Computed values

gas-phase dissociative electron attachment e⁻ + MoCp(OMe) → MoCp + OCH3⁻ / r2SCAN-D4//ωB97X-D3(BJ) (remark: not checked against measurements) / thermochemical threshold energy at 0 K 3.31 eV
the gas-phase ion-pair formation e⁻ + VOF2 → VOF⁺ + F⁻ + e⁻ / B2GP-PLYP-D3(BJ)//ωB97X-D3(BJ) (remark: not checked against measurements) / thermochemical threshold energy at 0 K 10.95 eV
hydrogen interstitial defect in a-Ga-Zn-O, Ga/Zn = 1/1, 162-atom sample no. 5 / HISS (remark: a learned potential made the glass; the activation energy is too high, to judge by measurements) / long-range migration barrier from the deepest site (charge +1) 1.24 eV
borophosphosilicate glass with a 3:2:14 molar ratio of boron to phosphorus to silicon (model composition Si28B6P4O75), reaction Si-O + H2O → Si-OH + H-O of one molecule with one Si-O bond, at one 1.66 Å bond picked for a low transition state, with the attacked Si bonded to 4 O, and the leaving O to 1 P and 1 Si at an angle of 123° to the bond / PBE0-D3(BJ) on r2SCAN+rVV10 geometries (remark: the glass is a bond-switching model; the molecule splits at another bond first) / theoretical gap of the cell at Γ (in the product) 7.80 eV
bare Ru(0001), surface Ru atom (bonded to H and 9 Ru, and to C of the adsorbate; 0.1 Å above the adsorbate-free surface's top heavy atom) beside the adsorbed product of the step NMe2* → MeN=CH2* + H* (earlier: NMe2 is adsorbed alone), coverage 0.99 per nm² / r2SCAN on r2SCAN+rVV10 geometries (remark: the product may have lower forms) / Bader charge of Ru (ground state) 0.16 e / Bader charge of Ru (with the core hole, counting its charge) -0.17 e
electron attachment to an isolated Y(SiH3)Cl2 molecule with dissociation into neutral YCl2 and the SiH3⁻ anion / CCSD(T)//ωB97X-D3(BJ) (remark: not checked against measurements) / thermochemical threshold energy at 0 K 1.10 eV
the transition state of the gas-phase abstraction MoCl5 + CH3 → MoCl4 + CH3Cl, triplet path / ωB97X-D3(BJ) / magnitude of the imaginary frequency 131 cm-1 / Mo-C distance (additional bond between the two reactants) 2.38 Å / Mo-C Mayer bond order (additional bond between the two reactants) 0.66 / total Hirshfeld charge on the first reactant's atoms -0.11 e / net spin population on the first reactant's atoms 1.62
TiO2:Pb,Ta (rutile, 1 Pb_Ti + 2 Ta_Ti in 8 f.u.), lowest arrangement found, stress-free, space group Cm / DD-PBE0 on r2SCAN+rVV10 geometries (remark: not checked against measurements) / theoretical band gap 2.82 eV
Se-decorated O vacancy near the interface of amorphous Al2O3 on amorphous InGaZnO4, 0.6 Å into the amorphous Al2O3 from interface 1 / HISS (remark: one site in one model; a lower structure may be missing; includes a wider rearrangement of the stack; not checked against measurements) / binding energy (positive if bound) relative to a free Se atom (charge +2 before and after) -0.05 eV / binding energy (positive if bound) relative to a free Se atom (Fermi level at the CBM of amorphous InGaZnO4) 1.42 eV
amorphous Al2O3 with 7.2 F per nm², C atom (bonded to 3 H and C; C-C 1.54 Å; one of 2 alike) of intact adsorbed AlEt3, coverage 0.90 per nm² / r2SCAN ΔSCF on r2SCAN+rVV10 geometries (remark: its lab check passed, but had no case like this; one small patch, and a learned potential made the glass; the surface is metastable, as it has a lower form; partly dissociated, with a bond stretched by over 18%; a bond of the surface opens) / core-level C 1s binding energy (from the vacuum level of the adsorbate-free surface, calibrated to one measured line) 290.35 eV
Sn in place of one Si atom in the top plane of the Si-terminated MnP-type RhSi(011) surface, axes b < a < c / r2SCAN+rVV10 on rescaled rev-vdW-DF2 geometries (remark: the same calculation in rev-vdW-DF2 missed its lab check on pure metals) / substitution energy (Sn taken from solid α-Sn, Si returned to solid Si) 0.27 eV / segregation energy (from the like site 4.2 Å deep, negative if this site is favored) -1.39 eV
InGaZnO4 (amorphous), Ga atom (bonded to 4 O; 3.30 Å from the defect) at an O vacancy (charge 0; the missing O was bonded to 3 In and 1 Ga; nearest metals In at 1.8 Å, In at 2.0 Å, In at 2.2 Å, Ga at 2.4 Å and Ga at 3.3 Å) / r2SCAN (remark: such values missed their lab check; a learned potential made the glass) / quadrupole coupling C_Q of ⁷¹Ga 20.2 MHz / field-gradient asymmetry η 0.42